DFT results

formula; symmetry; system; method; average outward displacement of the defect's nearest neighbors [Å]; maximum host-atom displacement Δr_max [Å]
Co7Ga; Fm-3m; neutral Co vacancy (next to 10 Co and 2 Ga), 32-atom cell; GGA-PBEsol; -0.025; 0.088
intermetallic Sr4PdZn3; Pmm2, #25; neutral vacant Sr site (Va_Sr) (next to 2 Pd and 4 Zn), 32-atom cell; r²SCAN; 0.041; 0.261
Hf3C2Sn; P63/mmc; neutral C vacancy, 36-atom cell; r²SCAN; 0.073; 0.087
HfZrO4 (hafnium zirconium oxide); I41/amd, #141; neutral vacant Zr site (Va_Zr), 24-atom cell; r²SCAN; 0.079; 0.094
Mg3Cd3STe5; P3m1; neutral S vacancy, 48-atom cell; r²SCAN; -0.125; 0.913
LiBeAs; P63mc; neutral As vacancy, 72-atom cell; r²SCAN; -0.080; 0.536
intermetallic Ni5Cu3In4; P2/m, #10; neutral vacant Cu site (Va_Cu) (next to 2 Cu, 4 In and 6 Ni), 24-atom cell; r²SCAN; 0.012; 0.154
YSc3In2N6 (yttrium scandium indium nitride); C2, #5; neutral vacant Sc site (Va_Sc) (site 3 of 3), 36-atom cell; r²SCAN; 0.168; 0.197
intermetallic Ti4Pd4Zn; I4/mmm, #139; neutral Zn-on-Ti antisite defect (Zn_Ti), 27-atom cell; r²SCAN; -0.004; 0.116
HfSn3S7Se; R3m, #160; neutral vacant S site (Va_S) (site 2 of 3), 24-atom cell; r²SCAN; 0.061; 0.502
Zr6AgIn; Pm-3; neutral Zr vacancy, 32-atom cell; r²SCAN; -0.020; 0.270
BaMgAu2Ga; I-4m2; neutral Au vacancy, 25-atom cell; r²SCAN; -0.011; 0.346
InAl7P5As3; Cm, #8; neutral vacant As site (Va_As) (site 2 of 3), 32-atom cell; r²SCAN; -0.154; 0.801
Zr8In2C3N3; P-3m1, #164; neutral vacant N site (Va_N) (site 2 of 2), 48-atom cell; r²SCAN; 0.084; 0.089
Hf2WTiC4; R3m; neutral C vacancy (next to 3 Hf and 3 Ti), 32-atom cell; r²SCAN; 0.082; 0.117
InB3N4; P3m1, #156; neutral vacant N site (Va_N) (site 1 of 4), 32-atom cell; r²SCAN; 0.424; 0.424
intermetallic Ca3Mg2Au3; P63/mcm, #193; neutral Au-on-Mg antisite defect (Au_Mg), 32-atom cell; r²SCAN; 0.081; 0.148
PtPd3Sb (platinum palladium antimonide); C2/m, #12; neutral vacant Pt site (Va_Pt), 30-atom cell; GGA-PBEsol; -0.039; 0.107
WMoSSe3; R3m, #160; neutral vacant W site (Va_W), 24-atom cell; r²SCAN+D3(BJ); -0.016; 0.082
Cd2SnBr6; C2/m; neutral Sn-on-Cd antisite, 36-atom cell; r²SCAN+D3(BJ); 0.177; 0.487
Au8Ag3Ga2; Cmmm; neutral Au-on-Ag antisite (10-fold site), 26-atom cell; r²SCAN; 0.000; 0.038
intermetallic ZrTi3Zn8; P3m1, #156; neutral vacant Ti site (Va_Ti) (next to 1 Ti, 12 Zn and 3 Zr), 36-atom cell; r²SCAN; 0.004; 0.091
Cd8SSe7; P3m1, #156; neutral vacant Se site (Va_Se) (site 1 of 7), 48-atom cell; r²SCAN; -0.495; 0.823
Fr2RbGaF6 (francium rubidium gallium fluoride); Fm-3m, #225; neutral vacant F site (Va_F), 30-atom cell; r²SCAN; -0.062; 0.070
Cs3MnO3 (cesium manganese oxide); P1, #1; neutral vacant Cs site (Va_Cs) (5-fold site), 28-atom cell; HSE; 0.235; 0.667
Al3PAs2; C2; neutral Al vacancy (site 3 of 3), 48-atom cell; r²SCAN; -0.146; 0.239
Rb2NbBr4I2; I4/mmm, #139; neutral vacant I site (Va_I), 36-atom cell; r²SCAN; 0.251; 0.251
RbTlIn2I4 (rubidium thallium indium iodide); P2/m, #10; neutral vacant I site (Va_I) (next to 3 In, 1 Rb and 2 Tl), 32-atom cell; HSE; -0.234; 0.715
PdTe2 (palladium telluride); Pnma, #62; neutral vacant Te site (Va_Te) (site 2 of 2), 24-atom cell; r²SCAN; 0.147; 0.445
Pb2CdSnS4 (lead cadmium tin sulfide); Pmm2, #25; neutral Sn-on-Pb antisite defect (Sn_Pb) (site 1 of 2), 32-atom cell; r²SCAN; -0.015; 0.192
TaMoCo5Al; Amm2; neutral Co vacancy (site 3 of 3), 32-atom cell; r²SCAN; -0.076; 1.024
Ga4Al4As7Sb; Cm, #8; neutral vacant Ga site (Va_Ga) (site 2 of 4), 32-atom cell; r²SCAN; -0.491; 1.988